Simulation summary

compound & symmetry & case & theory & remark & result \\
\hline
pristine Co(0001) & - & surface Co atom (bonded to 9 Co, and to Ga of the adsorbate; 0.2 Å above the adsorbate-free surface's top heavy atom; one of 3 alike) beside intact adsorbed GaEt3, adsorption density 1.19 nm⁻² & PBEsol ΔSCF on r2SCAN+rVV10 geometries & its lab check passed, but had no case like this; at best metastable, as a reacted form is lower; about the mean of a spin-split line & core-level Co 2p3/2 binding-energy shift (relative to the substrate's own line) -0.17 eV \\
amorphous InGaZnO4 & - & reaction Zn-O + H2 → Zn-H + H-O of one molecule with one Zn-O bond, at one 2.05 Å bond picked as typical, with the attacked Zn bonded to 5 O, and the leaving O to 2 In and 2 Zn at angles of 94°, 101° and 118° to the bond & PBE0-D3(BJ) on r2SCAN+rVV10 geometries & a learned potential made the glass & calculated gap of the cell at Γ (before the molecule comes) 3.34 eV; calculated gap of the cell at Γ (with the molecule beside it, before it reacts) 3.40 eV \\
dissociation of adsorbed N2H4 into adsorbed NH2NH and H on the Ru(0001) surface precovered with 1.9 MeCp ligands per nm² & - & cell cross-section 1.59 nm^2 & harmonic transition-state theory on RPBE//rev-vdW-DF2 & - & log10 of the forward rate constant in s⁻¹ (200 °C) 5.3; log10 of the forward rate constant in s⁻¹ (300 °C) 6.6; log10 of the forward rate constant in s⁻¹ (400 °C) 7.5; log10 of the backward rate constant in s⁻¹ (300 °C, per site at unit coverages) 2.4 \\
atomic N adsorbed on Ir(111) precovered with 2.9 PF3 per nm² & - & 1.03 nm² cell & r2SCAN+rVV10//rev-vdW-DF2 & the same calculation in rev-vdW-DF2 missed its lab check on clean surfaces & formation energy (against NH3(g) and H2(g)) 0.62 eV; change in adsorption energy from the clean surface (positive if weaker) 0.10 eV \\
Si–C bond scission by water in the low-k SiOCH cluster model Si(CH3)(OH)2–CH3 under aqueous conditions & - & dissociative (D) path, 3 added explicit waters, pure H2O & PBE0-D3(BJ)/SMD//B3LYP-D4 & this method missed its lab check; no saddle was found, so a constrained structure stands in for it & Gibbs energy of the second transition state relative to the separated reactants (Si-O forms, 25 °C) 113.9 kJ/mol \\
bare GaN(10-10) surface & - & ordered monolayer of the carboxylic acid C12H24O3 (R-COOH → RCOO* + H*, R = 11-hydroxyundecyl, H* on a surface anion) & rev-vdW-DF2 & this kind of calculation missed its lab check & packing density with the lowest energy per molecule (out of 2.43, 3.04 and 4.06) 3.04 molecules/nm² \\
reaction Mo2N(s) + MoBr4(g) → 2 MoBr2(s) + MoN(s) & - & - & optB88-vdW//rev-vdW-DF2 & this method missed its lab check, putting depositions too far uphill & electronic reaction energy -2.78 eV; reaction free energy with each gas at 1 bar (200 °C) -1.51 eV; reaction free energy with each gas at 1 bar (300 °C) -1.26 eV; reaction free energy with each gas at 1 bar (400 °C) -1.01 eV \\
a free-standing (0001) film of 6 cation layers cut from wurtzite (P63mc) ZnO & - & 2×2 cell, with 4 × (Cl⁻ added on the positive face and H⁺ added on the negative face) per 36 Å² cell & r2SCAN+rVV10 & not checked against measurements & effective coordination number in cation layer 1 (counted from the polarization's positive face) 4.1; effective coordination number in cation layer 2 (counted from the polarization's positive face) 4.0; effective coordination number in cation layer 3 (counted from the polarization's positive face) 4.0; effective coordination number in cation layer 4 (counted from the polarization's positive face) 4.0; effective coordination number in cation layer 5 (counted from the polarization's positive face) 4.0; effective coordination number in cation layer 6 (counted from the polarization's positive face) 3.1 \\
amorphous In-Ga-Zn oxide (In:Ga:Zn = 1:4:1) & - & O atom (bonded to 3 Ga at 1.86 to 1.96 Å), defect-free, quenched sample 5 & r²SCAN & such values missed their lab check; a learned potential made the glass & quadrupole coupling C_Q of ¹⁷O 6.09 MHz; field-gradient asymmetry η 0.56 \\
the aqueous cleavage of the Ge-Ge bond of GeH2(GeH3)-GeH3 (a cluster model of germanium) by OH⁻ & - & 6 further explicit waters, etchant at 1 mol/L, direct path with no adduct & r2SCAN-D4/SMD//B3LYP-D4 & this method missed its lab check; ωB97M-V's barriers for Ge and SiGe are far above those from measured etch rates & Gibbs energy barrier at 25 °C (largest rise from the reactants or any minimum reached first) 99.9 kJ/mol; log10 of the Eyring rate per bond in s⁻¹ (25 °C, 1 mol/L of etchant) -4.7 \\
interstitial O2 in amorphous In-Ga-O (In:Ga = 1:5) & - & EF = E_CBM, with respect to O2(g) & DD-PBE0 & a learned potential made the glass; not checked against measurements, and a related check on crystals missed; without dispersion & standard deviation over sites beside voids of the formation energy (charge 0) 0.29 eV; standard deviation over sites beside voids of the formation energy (charge -1) 0.32 eV; standard deviation over sites beside voids of the formation energy (charge -2) 0.33 eV \\
aqueous conversion of [In(C3H4N2)2(OH)(H2O)3]²⁺ (octahedral, singlet, ligand bound by 2 ring N, protonated at ring N ×2) to [In(C3H4N2)2(OH)(H2O)2]²⁺ (trigonal bipyramidal, singlet, ligand bound by 2 ring N, protonated at ring N ×2) & - & balanced by liquid water; ligand, in any protonation state: imidazole & PBE0-D3(BJ)/SMD//B3LYP-D4 with no outer waters & not checked against measurements & standard Gibbs energy change at 25 °C 9.7 kJ/mol \\
a-In–Ga–Zn–O with cation ratio In:Ga:Zn = 2:3:1 & - & O atom (bonded to 1 In and 2 Ga; 2.55 Å from the defect) at interstitial H (charge -1; as a hydroxyl; nearest metals Ga at 2.1 Å, Ga at 2.3 Å, In at 2.4 Å, Zn at 2.7 Å and Zn at 3.2 Å) & LAK on r2SCAN geometries & such values missed their lab check; a learned potential made the glass; the structure isn't a minimum in HSE06; metals trap two of the electrons, and in HSE06 such forms are almost never as stable as charge +1 & quadrupole coupling C_Q of ¹⁷O 5.73 MHz \\
gaseous Y(SiH3)Cl2 & - & name: dichloro(silyl)yttrium & binary-encounter-Bethe (BEB) theory on G0W0 levels//ωB97X-D3(BJ) & not checked against measurements & peak total electron-impact ionization cross section 16.6 Å²; electron energy at the peak of the ionization cross section 62 eV \\
4H-SiC & P63mc, #186 & magnesium-on-silicon substitution neighboring a nitrogen-on-carbon substitution, minimum-energy configuration at every charge state & DD-r2SCAN & not checked against measurements & relaxation volume (charge 0) 4.2 Å³; slope of the formation energy with tensile biaxial strain in the (001) plane (charge 0) -121 meV/%; slope of the formation energy with tensile strain under uniaxial stress along [100] (charge 0, minimum over orientations) -82 meV/%; slope of the formation energy with tensile strain under uniaxial stress along [100] (charge 0, maximum over orientations) -4 meV/% \\
a shorted capacitor of polar (Pca21) HfO2 (001) between O-ended IrO2(100) electrodes & - & 8 cation planes thick, rutile IrO2 strained to fit the film, abrupt single-domain model, polarization counted from cubic fluorite, polarized from bottom to top, with one O moved from the film's outermost layer into the electrode at the bottom interface, one per 79 Å², neutral cell & PBEsol on r2SCAN+rVV10 geometries & the same calculation in r2SCAN+rVV10 missed its lab check; the electrode is strained by up to 5.1%; includes a slide or shear of the stack; the film became distorted at an interface & energy to move that O into the electrode 4.46 eV \\
amorphous In-Ga-Zn oxide (In:Ga:Zn = 1:1:4) & - & O atom (neighbours Ga at 1.82 Å (which has 4 O), Zn at 1.98 Å (4 O), Zn at 1.99 Å (4 O); 2.93 Å from the defect) at an O vacancy with one H 3.8 Å away (charge -1; as H on metal; the missing O was bonded to 1 In, 1 Ga and 2 Zn; the metals nearest to the vacant site are Zn at 1.6 Å, In at 1.6 Å, Zn at 2.1 Å, Zn at 2.4 Å and Ga at 2.9 Å) & r2SCAN ΔSCF & not checked against measurements; a learned potential made the glass; it may ionize in a larger cell; metals trap two of the electrons, and in HSE06 such forms are almost never as stable as charge +1; without the cell's charged background, about 0.2 eV higher per unit of positive charge & core-level O 1s binding-energy shift (relative to its element's mean in the defect-free film) 0.19 eV \\
gaseous Ga(C5Me5)Me2 & - & name: dimethyl(pentamethylcyclopentadienyl)gallium & binary-encounter-Bethe (BEB) theory on G0W0 levels//ωB97X-D3(BJ) & this method missed its lab check & peak total electron-impact ionization cross section 37.3 Å² \\
H-terminated Si(110) (one H per surface Si atom) & - & etch step (*Si)(*SiH)2Si• + CH3F(g) → (*Si)(*SiH)2SiF + CH3(g) (the dangling bond taking F from CH3F), supercell cross-section 1.25 nm² & transition-state theory on HSE06-D3(BJ)//r2SCAN+rVV10 & this method missed its lab check on barriers; semilocal DFT tends to lower or remove radicals' barriers & log10 of the rate of crossing the barrier in s⁻¹ (from the gas at 1 Torr, per free site, 25 °C) -10.0; log10 of the rate of crossing the barrier in s⁻¹ (from the gas at 1 Torr, per free site, 250 °C) -4.0; log10 of the rate of crossing the barrier in s⁻¹ (from the gas at 1 Torr, per free site, 600 °C) -0.5; log10 of the rate constant of crossing the barrier in s⁻¹ (from the adsorbed state, 25 °C) -3.0; log10 of the rate constant of crossing the barrier in s⁻¹ (from the adsorbed state, 250 °C) 3.8 \\
In-Ga-O in the amorphous phase (In:Ga at. ratio 2:1) & - & Ga atom (bonded to 5 O; 3.95 Å from the defect) at interstitial H (charge -1; as H on metal; nearest metals In at 1.8 Å, In at 2.0 Å, In at 3.0 Å, In at 3.4 Å and Ga at 3.5 Å) & LAK on r2SCAN geometries & such values missed their lab check; a learned potential made the glass; usually not the lowest form at this charge; includes a lasting rearrangement of the glass & quadrupole coupling C_Q of ⁷¹Ga -7.6 MHz \\
ZrHfO4 & Pc, #7 & silicon-on-hafnium substitution neighboring a silicon-on-hafnium substitution, polar orthorhombic phase, Hf and Zr in alternate (001) planes, charge +1, spin 1/2, about C1 symmetry, nucleus: Zr with 7 O at 2.04 to 2.33 Å, 2.33 Å from the atom with the most spin & r2SCAN on HSE06 geometries & a lower, rearranged state exists; the isotropic part lacks core polarization; in a test radical the isotropic part was over 25% off the all-electron value & axial ⁹¹Zr hyperfine coupling b (A∥ = a + 2b) 0.39 MHz \\
NiSi2 & Fm-3m, #225 & antimony-on-silicon substitution, element-rich limits at μi = μi(pure element) or where a vacancy formation energy reaches zero, other compounds neglected & optB86b-vdW on r2SCAN geometries & not checked against measurements & solution energy (Ni-rich, Sb from bulk Sb) 1.28 eV; solution energy (Si-rich, Sb from bulk Sb) 1.77 eV \\
a-In–Ga–Zn–O with cation ratio In:Ga:Zn = 5:1:6 & - & O atom (bonded to 2 In and 2 Zn; 3.10 Å from the defect) at interstitial H (charge -1; as H on metal; nearest metals Zn at 1.7 Å, In at 1.9 Å, Zn at 2.2 Å, Zn at 3.3 Å and In at 3.5 Å) & r²SCAN & not checked against measurements; a learned potential made the glass; usually not the lowest form at this charge; without the cell's charged background, about 0.2 eV higher per unit of positive charge; with the core hole its sign may differ & initial-state O 1s binding-energy shift (relative to its element's mean in the defect-free film) 0.07 eV; initial-state O 1s binding-energy shift (relative to the same atom without the defect) 0.14 eV \\
diffusion of the interstitial O along the coincidence interface of Si-terminated NiSi2(111) with N-terminated TiN(111) & - & commensurate 7:12 interface supercell, rotated 10.9°, TiN strained -2.8%/-2.8% & RPBE & the same calculation in r2SCAN missed its lab check; an idealized interface; some host atoms leave their sites in the lowest form & segregation energy from the same defect in bulk NiSi2 (negative if bound) -1.65 eV \\